Formula	Symmetry	Method	Polycrystalline shear modulus in the Voigt-Reuss-Hill approximation [GPa]	Hill-averaged Young's modulus [GPa]	Stiffness matrix element C11 [GPa]	Stiffness matrix element C12 [GPa]	Stiffness matrix element C13 [GPa]	Stiffness matrix element C33 [GPa]
tetragonal Zr<sub>2</sub>GeSb<sub>3</sub>	P-4m2	PET-MAD-S 1.6 (machine-learned potential)	53.27	132.2	127.2	68.10	48.79	182.7